Q: What does PBEsol give for a neutral bromine monovacancy (V_Br) (site 1 of 2) in cesium tetrafluorobromate (space group #71) (24-site supercell, all Δμ = 0 relative to the elemental phases)?
A: The E_form is 5.51 eV.

Task: estimate the LDA result for a neutral sulfur monovacancy (V_S) in HfSiS (space group #129) (-1% biaxial (001) strain, 24-atom supercell, elemental reference states) (remark: doubtful: it includes the strain energy of another functional's geometry).
Answer: E_form 4.29 eV

Task: estimate the PBEsol result for neutral hydrogen in an interstitial position (H_i) in HZO (space group #11) (24-site supercell).
Answer: greatest distance moved by any host atom 0.502 Å

Q: What does HSE06@PBE give for a neutral sulfur monovacancy (V_S) (site 4 of 4) in WMo3S8 (space group #25) (24-site supercell)?
A: The calculated largest Eg near the Fermi energy is 0.763 eV and the calculated energy gap between occupied and unoccupied states is 0.763 eV.

Task: estimate the PBEsol result for YTh3P8 (space group #6).
Answer: calculated density 7.001 g/cc, average nearest-neighbor distance 2.726 Å, lattice parameter along the a axis 6.885 Å, b-axis lattice constant 3.765 Å, c 9.450 Å and conventional-cell β 90.39 degrees

Q: What does PBEsol give for the (100) facet of Cd2ZnS2Se (space group #119) (d_slab = 8.1 Å)?
A: The electron affinity χ is 4.21 eV.

Task: estimate the rev-vdW-DF2 result for SnGeSb4Te5S3 (space group #8).
Answer: E_form -0.20 eV/atom

Task: estimate the PBE result for Ni3PtPd2Au2 (space group Fmm2).
Answer: cell volume per atom 14.6 Å³ per atom

Task: estimate the PBE result for the (100) surface of orthorhombic MgSiN2 (space group Pna21) (13.3 Å film).
Answer: surface energy 1.85 J/m²

Q: What does PBE+D3(BJ) give for a two-dimensional crystal of ZrSeTe (space group #156) (3L) (remark: doubtful)?
A: The work function Φ is 5.00 eV.

Q: What does PBEsol give for Sc2InAl2N5 (space group #166)?
A: The elastic stiffness c13 is 99.31 GPa, the elastic stiffness c33 is 462.4 GPa, the elastic stiffness c44 is 118.5 GPa and the Poisson's ratio (Hill) is 0.248.

Q: What does PBE+D3(BJ) give for the (100) facet of rubidium trisulfide (space group #36) (d_slab = 7.6 Å)?
A: The IP is 3.95 eV.

Task: estimate the SevenNet-l3i5 (machine-learned potential) result for a neutral Si vacancy (site 1 of 8) in SiGe (space group P21) (32-atom cell, Ge-rich).
Answer: E_form 2.51 eV

Task: estimate the PBE result for the (10-10) facet of Sc2AlN3 (space group #164) (d_slab = 8.1 Å).
Answer: IP 3.90 eV

Q: What does r²SCAN+rVV10 give for the (11-20) facet of Tl2VCS (space group #187) (d_slab = 3.4 Å) (remark: doubtful: it includes the strain energy of another functional's geometry)?
A: The surface energy is 0.76 J/m².

Q: What does revTPSS give for MgCd3O4 (space group #221) (remark: doubtful: the cell and its end members may not have kept one structure)?
A: The mixing enthalpy with respect to Fm-3m MgO and Fm-3m CdO is 93.48 meV atom⁻¹.